DFT results

rev-vdW-DF2 gives F diffusion toward the bulk at the Si/Ti-terminated (131) face of TiSi2 in the C54 phase (axes a < b < c, the most weakly bound atom of an adsorbed layer of 5.4 F atoms/nm² (4 per cell), with the others left on the surface, from its most stable site up to 2.15 Å deep to that 2.15 to 4.3 Å deep) (remark: not checked against measurements; the saddle leads to a state with a displaced host atom; not the effective barrier, as the route passes a lower minimum that would trap the atom) a transition-state energy relative to the initial state, excluding zero-point energy of 1.88 eV.
rev-vdW-DF2//r²SCAN+rVV10 gives the reaction SiCl3* + H* → SiCl2* + HCl(g) (elimination from an adsorbed fragment; the group's Cl leaves with the other site's H) at two bonded surface atoms (Ge-SiCl3 and Ge-H) on H-covered Ge(110) surface, apart from the reacting sites (periodic surface cell, 1.36 nm²) (remark: not checked against measurements; a state with two lone dangling bonds may have a lower, spin-polarized form; other bonds change too) a reaction energy to the separated products of 2.14 eV, a reaction energy, final state = products on the surface before desorption of 1.67 eV and a desorption energy of the gaseous product of 0.47 eV.
GGA-PBEsol gives the band of the bend of OH bonded to Si (mixed with the Si-O stretch of OH bonded to Si; motion of the slab's own bonds; the lower in wavenumber of 2 such; one mode per cell) at the reacting site before the step O-SiMe3* + AlMe3 → O-AlMe2* + SiMe4 (earlier: SiMe3(NMe2) binds at O-H and loses NMe2 as HNMe2) on α-cristobalite SiO2(101) surface with 4.9 single silanol groups per nm² (supercell cross-section 1.6 nm²) (remark: not checked against measurements; rough, from few k-points) an in-plane infrared intensity Ix + Iy per cell of 44 km/mol.
LAK ΔSCF on r²SCAN geometries predicts that a Ga atom (with a share of the trapped electrons; neighbours O at 1.86, 1.88 and 1.90 Å; nearest metal Ga at 2.43 Å; 4.04 Å from the defect) at interstitial H (charge -1; as a hydroxyl; nearest metals Ga at 2.5 Å, Ga at 2.5 Å, Ga at 2.6 Å, Ga at 3.0 Å and Ga at 3.1 Å) in amorphous GaZnO_x (Ga/Zn = 2/1) (remark: not checked against measurements; a learned potential made the glass; metals trap two of the electrons; includes a lasting rearrangement of the glass; without the cell's charged background, about 0.2 eV higher per unit of positive charge) has a ΔBE(Ga 2p) relative to the Ga mean in the defect-free film of -0.52 eV.
PBEsol ΔSCF on r²SCAN+rVV10 geometries gives a Si atom (bonded to H and 3 C) of intact adsorbed SiHMe3 on clean β-Si3N4(0001) surface (at a coverage of 0.67/nm²) (remark: its lab check passed, but had no case like this; the surface is metastable, as it has a lower form; at best metastable, as a reacted form is lower) a Si 2p3/2 core ionization energy (relative to the vacuum level of the surface with no adsorbate, calibrated using one experimental peak) of 106.79 eV and a Si 2p3/2 binding energy shift relative to the substrate peak of 0.07 eV.
r²SCAN predicts that an In atom (bonded to 5 O; 3.57 Å from the defect) at two interstitial H from a split H2 (charge 0; as one H on metal and a hydroxyl; the metals nearest to either H are In at 1.7 Å, In at 2.7 Å, In at 2.8 Å, In at 2.9 Å and In at 3.2 Å) in In2O3 in the amorphous phase (remark: not checked against measurements; a learned potential made the glass; includes a lasting rearrangement of the glass; with the core hole its sign may differ) has an initial-state indium 1s core-electron binding energy minus its mean value in the film without defects of -0.01 eV and an initial-state In 1s core-level binding energy shift relative to the same atom in the defect-free structure of 0.10 eV.
HISS predicts that an O atom in an interstitial position near the boundary between orthorhombic HfO2(100) and amorphous SiO2 (0.1 Å into the orthorhombic HfO2 from interface 1, bonded to 1 Hf + 1 O at charge +1, bonded to 1 Hf + 1 Si at charge -2) (remark: one site in one model; a metastable level in HSE06; the same calculation in HSE06 missed its lab check) has a thermodynamic transition level (0/-1) with respect to the valence band maximum of orthorhombic HfO2 of 3.44 eV and a thermodynamic transition level (-1/-2) with respect to the valence band maximum of orthorhombic HfO2 of 2.17 eV.
r²SCAN predicts that a Si dangling bond (backed by two Si and one Ge, a centre of the Pb family) with As in place of the Si near the interface of Si0.75Ge0.25(001)/SiO2 interface with Si0.75Ge0.25 pseudomorphically strained to Si (z = 0.9 Å into Si0.75Ge0.25, with z = 0 at interface 1) (remark: one site in one model; not checked against measurements) has a passivation reaction energy (negative if exothermic) exchanging atoms with grey As and Si (Fermi level at mid-gap of Si0.75Ge0.25) of -1.46 eV.
RPBE//rev-vdW-DF2 gives MoP(PF3)* → Mo(PF3)* + P* on the Mo/N-terminated β-Mo2N(001) surface (remark: this method puts whole depositions too far uphill) a reaction energy for separately adsorbed reactants and products of 0.07 eV.
r²SCAN predicts that an Ca atom dissolved interstitially in amorphous Al3O3N (EF halfway between the valence and conduction band edges) (remark: not checked against measurements; a learned potential made the glass) has a ground-state charge state of 2 e.
LAK on r²SCAN geometries predicts that a Ga atom (bonded to 5 O at 1.84 to 2.09 Å) in In-Ga-Zn oxide (amorphous, 3:2:1 metal atomic ratio) (quenched structure 8, no defects) (remark: such values missed their lab check; a learned potential made the glass; the sign means little, as η is near 1) has a nuclear quadrupole coupling constant C_Q of ⁷¹Ga of 17.4 MHz.
RPBE on r²SCAN geometries predicts that a substitutional Zn impurity at the W site (ZnW) in tungsten monocarbide (WC) [P-6m2, #187] (remark: not checked against measurements) has a Zn impurity formation energy, referenced to bulk Zn and bulk W of 4.67 eV.
r²SCAN+rVV10 gives OH adsorbed on the clean m-ZrO2(001) surface (molecular adsorbate, areal density 0.93 nm⁻²) (remark: the surface is metastable, as it has a lower form; a bond of the surface opens) a shortest bond length between an O atom of the adsorbate and an Zr atom of the surface of 2.18 angstrom and a largest change in d(O–H) from the free to the adsorbed molecule of -0.006 angstrom.
harmonic transition-state theory on r²SCAN+rVV10//rev-vdW-DF2 predicts that the reaction Ru(EtCp)(dmpd)* → Ru(EtCp)* + dmpd* on Ru(10-15) precovered with 5.9 O per nm² (1.69 nm² cell, dmpd: 2,4-dimethylpentadienyl) (remark: the same calculation in rev-vdW-DF2 missed its lab check on clean surfaces' barriers; the layer rearranges into a higher form than its reference, and a lower one may exist; the barrier may be far too high, as the path may not begin at the reactant's lowest pose; the search may have missed a lower arrangement of the layer; may be too fast, as any rise to the separated fragments isn't counted) has a log10(kf/s⁻¹) at 200 °C of 3.3, a log10(kf/s⁻¹) at 300 °C of 5.0 and a log10(kf/s⁻¹) at 400 °C of 6.2.
rev-vdW-DF2 on r²SCAN+rVV10 geometries predicts that lone In adatom on a suspended 1H-MoS2 sheet, one layer thick, strained 4% in biaxial tension, with two nearest S vacancies on opposite surfaces (remark: not checked against measurements; the saddle is unconfirmed; assumes that the spin changes freely) has a penetration barrier through the sheet from the landing site of 1.98 eV.
r²SCAN+rVV10 + harmonic transition-state theory on rescaled r²SCAN geometries and vibrations gives interstitial P (P(i)) diffusion in ruthenium oxide (RuO2) [P42/mnm, #136] (along the fastest axis, parallel to the (001) plane, PH3 and H2 partial pressures of 1 bar each, dilute-solution approximation, compound formation neglected) (remark: not checked against measurements; run without spin, though r2SCAN would give the crystal moments; one saddle of the network is mostly a move of host atoms, with an assumed prefactor; a lower path may have been missed; beyond the dilute limit, so only a formal value) a log10 P (permeability in atoms/m/s, T = 100 °C) of 2.1, a log10 P (permeability in atoms/m/s, T = 400 °C) of 11.1 and a log10 P (permeability in atoms/m/s, T = 800 °C) of 15.4.
rev-vdW-DF2 gives Si2Cl6 adsorbed on Si-terminated Mo3Si(110) precovered with 14.8 F per nm² (1.35 nm² cell) (remark: the surface itself rearranges; the layer rearranges into a lower form than its reference; may include a further rebuilding of the surface) a Bader charge on the adsorbate (net) of 0.04 e, a work function shift upon adsorption of -0.03 eV and a harmonic ν_max of the adsorbate of 594 1/cm.
rev-vdW-DF2 predicts that an ordered monolayer of the alkyne C12H5F17 (R-C≡CH → RCC* + ½ H2, R = 1H,1H,2H,2H-perfluorodecyl) on adsorbate-free RuAl(110) (molecules packed at 3.19 per nm², 2 to a cell) (remark: this kind of calculation missed its lab check; r2SCAN+rVV10's magnetism here may be an artefact) has an adlayer thickness from the outermost atom of the uncoated surface to that of the adsorbates, disregarding hydrogen of 13.2 angstrom.
HSE06-D3(BJ) on r²SCAN+rVV10 geometries predicts that single B atom on free-standing 1H-MoS2 (monolayer), O_S substitutional defect on the upper face (site reached on approach from above) (remark: bonds of the sheet break open) has a total magnetization of 1 μB and a calculated Γ-point energy gap Eg in a supercell with 81 sheet atoms of 1.31 eV.
RPBE at r²SCAN's lattice predicts that Mg on Si's site next to interstitial O in 4H-SiC [P63mc] (4H polytype, charge -1, Cs symmetry, local vibrational mode: the highest of 2, mainly a stretch of C-O) has a harmonic vibrational frequency of 1255 1/cm.
PBEsol on r²SCAN geometries predicts that the recoil ejection of MoBr from the surface of (110) surface of molybdenum, initially bare, with 4.8 bromine atoms added per square nanometer (kick along the outward normal to the group MoBr as a whole with ligands that it shared with its neighbours, which has 10 Mo-Mo and 2 Br-Mo bonds to the surface and whose Mo lies 2.13 Å below the highest atom, 0.84 nm² cell at 0 K) (remark: the same calculation in r2SCAN missed its lab check on differences between elements' cohesive energies) has an energy cost of removing a neutral MoBr group with both fragment and surface held rigid of 10.03 eV.
r²SCAN ΔSCF gives an O atom (of a hydroxyl; neighbours Ga at 2.03 Å (which has 5 O), Ga at 2.05 Å (6 O), Ga at 2.28 Å (6 O); H at 0.978 Å; 0.98 Å from the defect) at interstitial H (charge +1; as a hydroxyl; nearest metals Ga at 2.4 Å, Ga at 2.5 Å, In at 2.7 Å, Ga at 2.9 Å and Ga at 3.0 Å) in In-Ga-Zn oxide (amorphous, 2:3:1 metal atomic ratio) (remark: a learned potential made the glass; without the cell's charged background, about 0.2 eV higher per unit of positive charge) a ΔBE(O 1s) relative to the O mean in the defect-free film of 1.30 eV.
HSE06 on r²SCAN+rVV10 geometries predicts that tetragonal (P42/nmc) Hf0.5Zr0.5O2 with S on 6.25% of the anion sites (stress-free, one quasi-random Hf16Zr16O60S4 cell) (remark: not checked against measurements; the tetragonal cell is distorted, and is tetragonal only on average) has a highest occupied level relative to that of the polar Pca2_1 phase, aligned at the anions of 0.41 eV and a conduction band minimum relative to that of the polar Pca21 phase (aligned at the anions) of 0.15 eV.
r²SCAN+rVV10 gives a free-standing (001) film of 6 cation layers cut from monoclinic (P21/c) HfO2 (2×1 cell, bare, doped with 1 Ba for Hf and 1 O vacancy per 53 Å² cell, dopants in the middle layers) (remark: not checked against measurements) a mean change on doping in the bond vectors of cation layer 1, counted from the surface, mean of both faces of 0.04 angstrom, a mean change on doping in the bond vectors of cation layer 2, counted from the surface, mean of both faces of 0.11 angstrom and a mean change on doping in the bond vectors of cation layer 3, counted from the surface, mean of both faces of 0.41 angstrom.